1. wurtzite gallium(III) nitride, boron–beryllium complex (B(Ga)–Be(Ga)), charge 0, spin 1/2, about Cs symmetry, nucleus: Ga with 4 N at 1.94 to 1.98 Å, 4.02 Å from the atom with the most spin, mean of 2 alike: r2SCAN on HSE06 geometries nuclear quadrupole coupling constant (NQCC) of gallium-69 -8.58 MHz, integrated spin magnetization in the atom's Voronoi volume 0.005 electrons